Calculated properties

## Na2GaAlS4 (space group I-4)
r²SCAN results
distance to the next valence band: 0.34 eV

## Sr2PtHfO6 (space group C2/m)
r²SCAN results
distance to the next valence band: 0.01 eV

## Pa2SeCl8 (space group C2/m)
r2SCAN+rVV10 results
distance to the next valence band: 0.19 eV

## C15H17NO3 (space group P21)
r2SCAN+rVV10 results
distance to the next valence band: 0.00 eV

## strontium yttrium fluoride SrY2F8 (space group #5)
r²SCAN results
distance to the next valence band: 0.17 eV

## ZnSiSb2 (space group I-42d)
r2SCAN+rVV10 results
distance to the next valence band: 0.00 eV

## Cu2ZrTe2Se (space group #12)
r²SCAN results
distance to the next valence band: 0.26 eV

## Cs3Rb2TlCl6 (space group C2/m)
r2SCAN+rVV10 results
distance to the next valence band: 0.81 eV

## C10H14N2O3 (space group #2)
r2SCAN+rVV10 results
distance to the next valence band: 0.08 eV

## rubidium potassium cadmium hydride RbK3Cd2H8 (space group #164)
r²SCAN results
distance to the next valence band: 0.19 eV

## potassium sodium neptunium oxide K2NaNpO5 (space group #71)
r²SCAN results
distance to the next valence band: 0.27 eV

## SrCa4Te5 (space group I4/mmm)
r2SCAN+rVV10 results
distance to the next valence band: 0.00 eV

## cesium potassium silver bromide CsK2AgBr4 (space group #63)
r2SCAN+rVV10 results
distance to the next valence band: 0.00 eV

## SnF2 (space group Cc)
r2SCAN+rVV10 results
distance to the next valence band: 0.42 eV

## CsYSe3O8 (space group #2)
r²SCAN results
distance to the next valence band: 0.02 eV

## ZnSbF5 (space group #15)
r²SCAN results
distance to the next valence band: 0.26 eV